Within r2SCAN + one-dimensional multiphonon theory with HSE06 coupling, interstitial N in 4H-SiC [P63mc] (net spin 1 μB at charge 0 and 0 μB at charge -1, in a metastable form at charge -1) (remark: from an extrapolated curve; other routes probably dominate; such values missed their lab check badly, and real capture can be far faster) is found to have a hole trapping cross-section at 300 K, direct multiphonon mechanism, trap charge -1 before capture of 4.4e-18 cm².
Bi on Si's site in beta-Si3N4 [P63/m] (net spin 1 μB at charge 0 and 0 μB at charge -1, in a metastable form at charge 0) was studied in DD-r2SCAN + one-dimensional multiphonon theory with HSE06 coupling (remark: it has rearranged away from the named sites; one charge is never the lowest (negative U); from an extrapolated curve; other routes probably dominate; near or past the s-wave limit, so it only shows fast capture; such values missed their lab check badly, and real capture can be far faster), where its hole trapping cross-section at 300 K, direct multiphonon mechanism, trap charge -1 before capture equals 3.1e-17 cm².
A Rh dopant on a Ga site (Rh_{Ga}) in hexagonal gallium nitride (spin magnetic moments of 1 and 2 μB in charge states +1 and 0, respectively) was studied in HISS + one-dimensional multiphonon theory with HSE06 coupling (remark: from an extrapolated curve; other routes probably dominate; such values missed their lab check badly, and real capture can be far faster), where its direct nonradiative multiphonon electron capture cross section at T = 300 K, initial charge state +1 equals 3.7e-23 cm².
Within HSE06 + one-dimensional multiphonon theory, a Te dopant on an O site (Te_{O}) in baddeleyite-type hafnium oxide (O site with 3 Hf ligands, mean bond length 2.08 Å, net spin moment 1 μB when the charge is +3 and 0 μB when it is +2, metastable geometry at charge +3) (remark: it has rearranged away from the named sites; one charge is never the lowest (negative U); the host also self-traps holes; the repulsion is overstated; depends on where the coupling is taken; such values missed their lab check badly, and real capture can be far faster) is found to have a hole trapping cross-section at 300 K, direct multiphonon mechanism, trap charge +2 before capture of 4.2e-23 cm², a hole trapping cross-section at 450 K, direct multiphonon mechanism, trap charge +2 before capture of 6.2e-22 cm², a hole capture coefficient Cp at 300 K by direct multiphonon capture, initial charge state +2 of 2.8e-16 cm³/s and an activation energy of the hole capture cross section near 300 K for charge state +2 of 0.17 eV.
The As–Se complex (As_{Si}–Se_{Si}) in diamond cubic silicon (spin magnetic moments of 0 and 1 μB in charge states +1 and 0, respectively) was studied in r2SCAN + one-dimensional multiphonon theory with HSE06 coupling (remark: depends on the cell's size; from an extrapolated curve; other routes probably dominate; such values missed their lab check badly, and real capture can be far faster), where its direct nonradiative multiphonon electron capture cross section at T = 300 K, initial charge state +1 equals 1.3e-14 cm².
Within r2SCAN + one-dimensional multiphonon theory with HSE06 coupling, Cr on Ga's site in InGaZnO4 [P2/m] (with its cations ordered, net spin 1 μB at charge +2 and 2 μB at charge +1) (remark: from an extrapolated curve; other routes probably dominate; such values missed their lab check badly, and real capture can be far faster) is found to have a hole trapping cross-section at 300 K, direct multiphonon mechanism, trap charge +1 before capture of 2.9e-24 cm².
Within HISS + one-dimensional multiphonon theory with HSE06 coupling, a vacancy on the O sublattice (V_{O}) in alpha-quartz silica [P3₂21, trigonal] (spin magnetic moments of 0 and 1 μB in charge states 0 and -1, respectively) (remark: the same atoms are lower as another defect; such values missed their lab check badly, and real capture can be far faster) is found to have a direct nonradiative multiphonon electron capture cross section at T = 300 K, initial charge state 0 of 4.8e-21 cm².
Within HISS + one-dimensional multiphonon theory with HSE06 coupling, an As dopant on an O site (As_{O}) in monoclinic gallium oxide (O site with 3 Ga ligands, mean bond length 1.87 Å, net spin moment 1 μB when the charge is +2 and 0 μB when it is +1, metastable geometry at charge +2) (remark: one charge is never the lowest (negative U); the host also self-traps holes; from an extrapolated curve; the repulsion is overstated; such values missed their lab check badly, and real capture can be far faster) is found to have a hole trapping cross-section at 300 K, direct multiphonon mechanism, trap charge +1 before capture of 1.5e-20 cm².